{"formula": "Be2GaPN4", "sg": "Pc", "case": "interstitial Na", "xc": "r2SCAN, against HSE06's band edges", "donor level below the CBM [eV]": 1.32, "ionization energy of the deepest defect level, measured from the nearer band edge [eV]": 1.32, "acceptor charge transition level referenced to the VBM [eV]": 5.21}
{"formula": "Zn2GaTaN4", "sg": "Pbca, No. 61", "case": "C replacing N (CN)", "xc": "r2SCAN, against HSE06's band edges", "donor level below the CBM [eV]": 3.37, "E_A − E_V of the dopant [eV]": 0.94, "ionization energy of the deepest defect level, measured from the nearer band edge [eV]": 0.94}
{"formula": "AgAu2TaTe4", "sg": "P-42m", "case": "interstitial H", "xc": "r2SCAN+rVV10, against HSE06's band edges", "donor level below the CBM [eV]": 1.37, "acceptor charge transition level referenced to the VBM [eV]": 0.28, "ionization energy of the deepest defect level, measured from the nearer band edge [eV]": 0.28, "ΔE_form(H_i, q = +1) at the VBM [eV]": 1.50}
{"formula": "HgZn2Te3", "sg": "Imm2", "case": "interstitial H", "xc": "r2SCAN+rVV10, against HSE06's band edges", "donor level below the CBM [eV]": 0.46, "acceptor charge transition level referenced to the VBM [eV]": 0.92, "ionization energy of the deepest defect level, measured from the nearer band edge [eV]": 0.46, "ΔE_form(H_i, q = +1) at the VBM [eV]": 1.16}
{"formula": "Sr2SnSe3", "sg": "C2/c, No. 15", "case": "H at an interstitial site (H_i)", "xc": "r2SCAN, against HSE06's band edges", "donor level below the CBM [eV]": 1.39, "acceptor charge transition level referenced to the VBM [eV]": 0.90, "ionization energy of the deepest defect level, measured from the nearer band edge [eV]": 0.90, "ΔE_form(H_i, q = +1) at the VBM [eV]": 0.76}
{"formula": "magnetoplumbite-type calcium hexaluminate", "case": "N replacing O (NO)", "xc": "r2SCAN, against HSE06's band edges", "donor level below the CBM [eV]": 5.76, "ionization energy of the deepest defect level, measured from the nearer band edge [eV]": 1.27, "acceptor charge transition level referenced to the VBM [eV]": 1.27, "classical capture barrier height in the configuration coordinate diagram [eV]": 1.97, "E_peak of the acceptor emission [eV]": 3.53}
{"formula": "CuHgBeGaTe4", "sg": "I-4", "case": "interstitial H", "xc": "r2SCAN+rVV10, against HSE06's band edges", "donor level below the CBM [eV]": 0.95, "acceptor charge transition level referenced to the VBM [eV]": 0.72, "ionization energy of the deepest defect level, measured from the nearer band edge [eV]": 0.72, "ΔE_form(H_i, q = +1) at the VBM [eV]": 1.30}
{"formula": "AlSi2C2N", "sg": "P3m1, No. 156", "case": "B replacing C (BC)", "xc": "r2SCAN, against HSE06's band edges", "donor level below the CBM [eV]": 2.60, "E_A − E_V of the dopant [eV]": 1.17, "ionization energy of the deepest defect level, measured from the nearer band edge [eV]": 1.17}
{"formula": "2H-SiC", "sg": "P63mc", "case": "interstitial H", "xc": "r2SCAN+rVV10, against HSE06's band edges", "donor level below the CBM [eV]": 1.38, "acceptor charge transition level referenced to the VBM [eV]": 1.78, "ionization energy of the deepest defect level, measured from the nearer band edge [eV]": 1.38, "ΔE_form(H_i, q = +1) at the VBM [eV]": 1.39}
{"formula": "Li2Al2SiAs4", "sg": "Pnma, No. 62", "case": "H at an interstitial site (H_i)", "xc": "r2SCAN, against HSE06's band edges", "donor level below the CBM [eV]": 0.57, "acceptor charge transition level referenced to the VBM [eV]": 1.09, "ionization energy of the deepest defect level, measured from the nearer band edge [eV]": 0.57, "ΔE_form(H_i, q = +1) at the VBM [eV]": 0.47}
{"formula": "Be3Al2N4", "sg": "P63/mmc", "case": "F on N's site", "xc": "r2SCAN, against HSE06's band edges", "donor level below the CBM [eV]": 1.73, "depth of the deepest fluorine defect level [eV]": 1.73}
{"formula": "Li4Cu6Mg2As4S13", "sg": "I-42m, No. 121", "case": "Ni replacing Cu (NiCu)", "xc": "r2SCAN, against HSE06's band edges", "donor level below the CBM [eV]": 1.93, "acceptor charge transition level referenced to the VBM [eV]": 1.66, "ionization energy of the deepest defect level, measured from the nearer band edge [eV]": 0.87, "E_peak of the acceptor emission [eV]": 1.28, "classical capture barrier height in the configuration coordinate diagram [eV]": 1.07}